DFT results

ωB97M-V/SMD//B3LYP-D4 gives the aq. reaction producing HCl + SiH(OH)(SiH3)2 from H2O + SiHCl(SiH3)2 (undissociated molecules at 1 mol/L in pure water, no explicit solvent) (remark: checked against only a few measurements) a ΔG of reaction (25 °C) of 16.6 kJ/mol and an electronic energy of reaction of 31.0 kJ/mol.